Task: estimate the DFT-r2SCAN result for GeSi3O8 (space group P3221).
Answer: Λ50 at 300 K (phonon BTE, r2SCAN) 59.9 nm, isotopically pure average lattice thermal conductivity at 300 K (r2SCAN, BTE) 5.16 W/mK and four-phonon scattering fraction for heat-carrying modes at 300 K from the Boltzmann transport equation with r2SCAN 22.0 %

Q: What does r2SCAN+rVV10 give for Cd₄TeSe₃ (space group I-42m)?
A: The total magnetic moment per atom is 0.0 μ_B/atom.

Q: What does DFT-r2SCAN give for NbNi4Ag (space group F-43m) (spin-orbit: if heavy)?
A: The electrical resistivity of a square nanowire 8 nm wide at 300 K (r2SCAN, with any SOC correction) is 57.7 μΩ cm.

Q: What does Ziman's formula (on r2SCAN's electron-phonon coupling, with PBEsol's spin-orbit correction) give for SrAu2Ga2 (space group P4/nmm)?
A: The temperature coefficient of the phonon-limited resistivity at 300 K (r2SCAN, with any spin-orbit correction) is 0.342 % per K.